Calculated properties

| Formula | Space group | System | Functional | Remark | Result |
|---|---|---|---|---|---|
| CaIrInSn | Cmc2_1, orthorhombic | pressure: 2 GPa | r2SCAN+SOC | - | mean density of states in a window of roughly ±0.2 eV centred on E_F 0.433 states/eV per atom |
| Tl2CuNiCl6 | P-3m1 | - | r²SCAN | - | mean density of states in a window of roughly ±0.2 eV centred on E_F 0.463 states/eV per atom; largest single-site spin moment (m_max) 1.568 μ_B |
| TiMoN | I4_1md, tetragonal | uniaxial strain ε = +2% along [110] | DFT-LDA | - | mean density of states in a window of roughly ±0.2 eV centred on E_F 0.741 states/eV per atom |
| ScZr4TiPb4 | P4/m, tetragonal | - | r²SCAN | - | mean density of states in a window of roughly ±0.2 eV centred on E_F 0.878 states/eV per atom; Voigt–Reuss–Hill shear modulus 51.46 GPa; aggregate Young's modulus Y (VRH) 131.3 GPa; elastic stiffness constant C11 156.8 GPa; elastic stiffness constant C12 68.83 GPa; elastic stiffness constant C13 70.51 GPa |
| Mn2AgSnTe4 | I-42m, tetragonal | - | DFT-LDA | - | mean density of states in a window of roughly ±0.2 eV centred on E_F 0.512 states/eV per atom; largest single-site spin moment (m_max) 4.341 μ_B |
| NbW | Amm2, orthorhombic | uniaxial strain ε = +0.8% along [001] | optB88-vdW | - | mean density of states in a window of roughly ±0.2 eV centred on E_F 0.615 states/eV per atom |
| Hf3NbC2Si2 | P3m1, trigonal | uniaxial strain ε = +3% along [1-100] | optB86b-vdW | - | mean density of states in a window of roughly ±0.2 eV centred on E_F 0.437 states/eV per atom |
| Mo2Cr3C2 | C2/m, monoclinic | +2.4% strain along the [100] axis, no transverse cell relaxation | AM05 | doubtful: the average over energy may be far from the value at the Fermi level itself, and can even change the other way | mean density of states in a window of roughly ±0.2 eV centred on E_F 0.712 states/eV per atom |
| Nb4Cr2IrRh | P4/mmm, tetragonal | - | OFR2 | - | mean density of states in a window of roughly ±0.2 eV centred on E_F 0.702 states/eV per atom |
| Nb4Al | Fmmm, orthorhombic | - | r²SCAN | - | mean density of states in a window of roughly ±0.2 eV centred on E_F 0.913 states/eV per atom |
| Zr3S2Se2Te2 | P3m1, trigonal | - | vdW-DF | - | mean density of states in a window of roughly ±0.2 eV centred on E_F 0.228 states/eV per atom |
| Au2CuGa | P4/mmm, tetragonal | with the lattice vectors of Pt2CuGa | DFT-LDA | - | mean density of states in a window of roughly ±0.2 eV centred on E_F 0.285 states/eV per atom; mean Fermi velocity ⟨v_F⟩ 10.79 10⁵ m/s |